{"compound": "TaNi", "space_group": "P4/mmm", "method": "optB88-vdW", "ρλ figure of merit for basal-plane transport [10⁻¹⁶ Ω m²]": 5.779, "ρλ product along [001] [10⁻¹⁶ Ω m²]": 6.426}
{"compound": "RuMoSi", "space_group": "I4mm", "method": "AM05", "ρλ figure of merit for basal-plane transport [10⁻¹⁶ Ω m²]": 8.514, "ρλ product along [001] [10⁻¹⁶ Ω m²]": 15.47}
{"compound": "fcc iridium", "space_group": "Fm-3m", "system": "(111)-plane biaxial strain: -0.8%", "method": "vdW-DF2", "ρλ figure of merit for basal-plane transport [10⁻¹⁶ Ω m²]": 3.920, "ρλ product along [001] [10⁻¹⁶ Ω m²]": 3.854, "elastic strain energy [meV per atom]": 3.707, "⟨σ∥⟩ (tension positive) [GPa]": -4.745}
{"compound": "ZrHfCN", "space_group": "R3m", "method": "PBEsol", "ρλ figure of merit for basal-plane transport [10⁻¹⁶ Ω m²]": 10.28, "ρλ product along [001] [10⁻¹⁶ Ω m²]": 10.53}
{"compound": "NbRu2Pt", "space_group": "P4/mmm", "method": "r2SCAN", "ρλ figure of merit for basal-plane transport [10⁻¹⁶ Ω m²]": 7.725, "ρλ product along [001] [10⁻¹⁶ Ω m²]": 9.742}
{"compound": "AgMgSc₄", "space_group": "P4/mmm", "method": "PBEsol", "ρλ figure of merit for basal-plane transport [10⁻¹⁶ Ω m²]": 9.592, "ρλ product along [001] [10⁻¹⁶ Ω m²]": 24.09, "VRH Poisson's ratio": 0.318, "longitudinal wave velocity of the polycrystalline aggregate [km s⁻¹]": 4.848, "transverse wave speed cT in a polycrystalline solid [km s⁻¹]": 2.506, "elastic Debye temperature θD [K]": 297.4}
{"compound": "Ti₂Zr₃Mg", "space_group": "P4/mmm", "method": "PBEsol", "ρλ figure of merit for basal-plane transport [10⁻¹⁶ Ω m²]": 8.608, "ρλ product along [001] [10⁻¹⁶ Ω m²]": 29.34, "VRH Poisson's ratio": 0.291, "longitudinal wave velocity of the polycrystalline aggregate [km s⁻¹]": 5.057, "transverse wave speed cT in a polycrystalline solid [km s⁻¹]": 2.747, "elastic Debye temperature θD [K]": 333.6}
{"compound": "ScY₂Mg", "space_group": "P4/mmm", "method": "r2SCAN", "ρλ figure of merit for basal-plane transport [10⁻¹⁶ Ω m²]": 13.55, "ρλ product along [001] [10⁻¹⁶ Ω m²]": 22.59}
{"compound": "LaRu2GeAs", "space_group": "I4mm", "method": "PBEsol", "ρλ figure of merit for basal-plane transport [10⁻¹⁶ Ω m²]": 25.48, "ρλ product along [001] [10⁻¹⁶ Ω m²]": 9.259, "VRH Poisson's ratio": 0.264, "longitudinal wave velocity of the polycrystalline aggregate [km s⁻¹]": 5.168, "transverse wave speed cT in a polycrystalline solid [km s⁻¹]": 2.925, "elastic Debye temperature θD [K]": 368.1}
{"compound": "body-centered cubic elemental sodium", "system": "(111)-plane biaxial strain: -2.25%", "method": "r2SCAN+D3(BJ)-ATM", "ρλ figure of merit for basal-plane transport [10⁻¹⁶ Ω m²]": 13.68, "ρλ product along [001] [10⁻¹⁶ Ω m²]": 13.74, "⟨σ∥⟩ (tension positive) [GPa]": -0.395}
{"compound": "HfYB₄", "space_group": "P6/mmm", "system": "m/n superlattice, m = 1, n = 1", "method": "PBEsol", "ρλ figure of merit for basal-plane transport [10⁻¹⁶ Ω m²]": 11.44, "ρλ product along [001] [10⁻¹⁶ Ω m²]": 15.39, "VRH Poisson's ratio": 0.131, "longitudinal wave velocity of the polycrystalline aggregate [km s⁻¹]": 7.804, "transverse wave speed cT in a polycrystalline solid [km s⁻¹]": 5.085, "elastic Debye temperature θD [K]": 753.5}
{"compound": "Hf2WC3", "space_group": "P-3m1", "method": "PBEsol", "ρλ figure of merit for basal-plane transport [10⁻¹⁶ Ω m²]": 18.96, "ρλ product along [001] [10⁻¹⁶ Ω m²]": 17.74, "VRH Poisson's ratio": 0.211, "longitudinal wave velocity of the polycrystalline aggregate [km s⁻¹]": 6.432, "transverse wave speed cT in a polycrystalline solid [km s⁻¹]": 3.893, "elastic Debye temperature θD [K]": 568.5}
{"compound": "Zn₃Rh₂La", "space_group": "P6/mmm", "method": "PBEsol", "ρλ figure of merit for basal-plane transport [10⁻¹⁶ Ω m²]": 16.19, "ρλ product along [001] [10⁻¹⁶ Ω m²]": 9.084, "VRH Poisson's ratio": 0.350, "longitudinal wave velocity of the polycrystalline aggregate [km s⁻¹]": 4.501, "transverse wave speed cT in a polycrystalline solid [km s⁻¹]": 2.165, "elastic Debye temperature θD [K]": 281.7}
{"compound": "Y₃La", "space_group": "P-6m2", "method": "r2SCAN", "ρλ figure of merit for basal-plane transport [10⁻¹⁶ Ω m²]": 19.29, "ρλ product along [001] [10⁻¹⁶ Ω m²]": 12.50}
{"compound": "D022 Pd₃Ta", "method": "BEEF-vdW", "ρλ figure of merit for basal-plane transport [10⁻¹⁶ Ω m²]": 13.38, "ρλ product along [001] [10⁻¹⁶ Ω m²]": 19.14}
{"compound": "CaScTaPt2", "space_group": "I-4m2", "method": "PBEsol", "ρλ figure of merit for basal-plane transport [10⁻¹⁶ Ω m²]": 22.59, "ρλ product along [001] [10⁻¹⁶ Ω m²]": 21.54, "VRH Poisson's ratio": 0.353, "longitudinal wave velocity of the polycrystalline aggregate [km s⁻¹]": 4.155, "transverse wave speed cT in a polycrystalline solid [km s⁻¹]": 1.980, "elastic Debye temperature θD [K]": 239.8}
{"compound": "LaYZn2In2", "space_group": "P-3m1", "method": "PBEsol", "ρλ figure of merit for basal-plane transport [10⁻¹⁶ Ω m²]": 15.55, "ρλ product along [001] [10⁻¹⁶ Ω m²]": 26.95, "VRH Poisson's ratio": 0.228, "longitudinal wave velocity of the polycrystalline aggregate [km s⁻¹]": 4.266, "transverse wave speed cT in a polycrystalline solid [km s⁻¹]": 2.531, "elastic Debye temperature θD [K]": 291.8}
{"compound": "ZrSc₄Zn", "space_group": "P4/mmm", "method": "PBEsol", "ρλ figure of merit for basal-plane transport [10⁻¹⁶ Ω m²]": 16.41, "ρλ product along [001] [10⁻¹⁶ Ω m²]": 16.62, "VRH Poisson's ratio": 0.264, "longitudinal wave velocity of the polycrystalline aggregate [km s⁻¹]": 5.198, "transverse wave speed cT in a polycrystalline solid [km s⁻¹]": 2.942, "elastic Debye temperature θD [K]": 349.8}
{"compound": "Mg2Rh", "space_group": "I4/mcm", "method": "PBEsol", "ρλ figure of merit for basal-plane transport [10⁻¹⁶ Ω m²]": 10.14, "ρλ product along [001] [10⁻¹⁶ Ω m²]": 17.18, "VRH Poisson's ratio": 0.282, "longitudinal wave velocity of the polycrystalline aggregate [km s⁻¹]": 4.950, "transverse wave speed cT in a polycrystalline solid [km s⁻¹]": 2.729, "elastic Debye temperature θD [K]": 343.9}
{"compound": "TiVCN", "space_group": "R3m", "method": "vdW-DF2", "ρλ figure of merit for basal-plane transport [10⁻¹⁶ Ω m²]": 8.180, "ρλ product along [001] [10⁻¹⁶ Ω m²]": 14.48}
{"compound": "Ga₂Pd", "space_group": "I4/mcm", "method": "PBEsol", "ρλ figure of merit for basal-plane transport [10⁻¹⁶ Ω m²]": 9.286, "ρλ product along [001] [10⁻¹⁶ Ω m²]": 11.71}
{"compound": "Ag₃Pd", "space_group": "I4/mmm", "method": "r2SCAN", "ρλ figure of merit for basal-plane transport [10⁻¹⁶ Ω m²]": 10.84, "ρλ product along [001] [10⁻¹⁶ Ω m²]": 9.870}
{"compound": "AgSrP", "space_group": "P-6m2", "system": "at the lattice parameters of SrPdP", "method": "PBEsol", "ρλ figure of merit for basal-plane transport [10⁻¹⁶ Ω m²]": 23.99, "ρλ product along [001] [10⁻¹⁶ Ω m²]": 37.86}
{"compound": "Sc3Au2Rh", "space_group": "P4/mmm", "method": "PBEsol", "ρλ figure of merit for basal-plane transport [10⁻¹⁶ Ω m²]": 8.363, "ρλ product along [001] [10⁻¹⁶ Ω m²]": 12.14, "VRH Poisson's ratio": 0.369, "longitudinal wave velocity of the polycrystalline aggregate [km s⁻¹]": 4.255, "transverse wave speed cT in a polycrystalline solid [km s⁻¹]": 1.938, "elastic Debye temperature θD [K]": 248.2}